Computed values

[MEAM (force field)] Pd (space group Fm-3m), neutral Pd interstitial, 27-atom cell, from the pure elements: energy of formation = 7.10 eV
[r²SCAN] rock-salt SnTe (space group Fm-3m), neutral Cu interstitial defect (Cu_i), 32-atom simulation cell: calculated HOMO-LUMO energy gap ΔE_HL = 0.000 eV
[PBEsol] CdHgTe2 (space group Cm): E_form = -0.26 eV atom⁻¹
[HSE06] Al3As2Sb (space group P3m1), (11-20)-oriented surface, 4.1 Å slab: electron affinity = 3.44 eV
[r²SCAN+rVV10] rhombohedral Sb2Se3 (space group R-3m), sheet, 1 layer: electron affinity = 4.76 eV [measured: Sb2Se3 (Pnma): electron affinity = 4.15 eV]
[PET-OMat-S (machine-learned potential)] NaCl-type SnSe, (001)-oriented surface, 9.0 Å slab: specific surface energy = 0.18 J/m2
[PET-OMAD-S (machine-learned potential)] ScTaPbGe3 (space group C2) (remark: doubtful: the cell and its end members may not have kept one structure): mixing enthalpy with respect to F222 ScTaGe4 and F222 ScTaPb4 = 105.6 meV per atom
[SCAN] GaSb-I, substitutional Si impurity at the Ga site (Si_Ga), Si doping level: 25%: calculated HOMO-LUMO energy gap ΔE_HL = 0.000 eV